When the reaction Al(C2H5)* + 2 F* → Al vacancy + AlF2(C2H5)(g) at a top Al atom (originally bonded to 5 F) on amorphous AlF3 (1.39 nm² cell) is calculated with HSE06-D3(BJ)//r2SCAN+rVV10 (remark: not checked against measurements; one site of one small amorphous model), the desorption energy of the etching product is 3.82 eV.
When an antiparallel bilayer of WSi2N4 on MoSi2N4 in AbBcBbA CbBaBbC stacking (stacking sequence read from the bottom up, capital letters denote anions, lattice-matched by strain) is calculated with HSE06 on r2SCAN+rVV10 geometries (remark: not checked against measurements), the theoretical band gap E_g is 2.07 eV.
We ran LDA on polar orthorhombic (Pca21) HfO2 with La on 3.12% of the cation sites and Ta on 3.12% of the cation sites (stress-free, one quasi-random Hf30LaTaO64 cell) (remark: not checked against measurements) and found that its isotropic aggregate bulk modulus, (K_V + K_R)/2 is 232 GPa and its isotropic aggregate shear modulus, (G_V + G_R)/2 is 116 GPa.
We ran r2SCAN+rVV10//rev-vdW-DF2 on CoZn13 (C2/m) (remark: not checked against measurements) and found that its formation enthalpy is -0.05 eV per atom.